Computed values

Compound; Space group; Case; Theory; Remark; Top optical phonon [cm⁻¹]
YTa7O19; P-6c2, #188; (0001) biaxial strain, ε = +1.5%; DFT (PBEsol); without LO-TO splitting; 971
TiCo2P2; I4/mmm, #139; -; MACE-MPA-0 (machine-learned potential); without LO-TO splitting; 499